| formula | symmetry | system | functional | work function Φ [eV] |
|---|---|---|---|---|
| Ta2MoPd(110) surface | P4/mmm | film thickness 6.9 Å | HSEsol | 4.7 |